## NiTeSe (space group P3m1), (11-20) surface, 5.6 Å film
PBE results
density of states N(E) averaged over approximately EF ± 0.2 eV: 0.733 states/eV per atom

## ZrWO4 (space group Pc)
r²SCAN results
remark: doubtful: the cell and its end members may not have kept one structure
ΔE_mix vs. P21/c ZrO2 and P21/c WO2: 70.11 meV/atom